DFT results

Task: estimate the DFT-HSE06 result for F_ad on free-standing ML β-As (remark: such sites, shapes and spins missed their lab check).
Answer: z(F) − z(outer atomic plane), charge state q = 0 1.56 angstrom, q_Bader(F), charge state 0 -0.72 e, total spin moment, charge state -1 0.0 Bohr magnetons, d(F–As) to the nearest neighbour at q = -1 1.99 angstrom, z(F) − z(outer atomic plane), charge state q = -1 1.42 angstrom and q_Bader(F), charge state -1 -0.78 e

Task: estimate the DFT-HSE06 result for an adatom of F on free-standing monolayer SnS (puckered) (remark: such sites, shapes and spins missed their lab check).
Answer: z(F) − z(outer atomic plane), charge state q = 0 1.84 angstrom, q_Bader(F), charge state 0 -0.75 e, total spin moment, charge state -1 0.0 Bohr magnetons, d(F–Sn) to the nearest neighbour at q = -1 2.00 angstrom, z(F) − z(outer atomic plane), charge state q = -1 2.18 angstrom and q_Bader(F), charge state -1 -0.80 e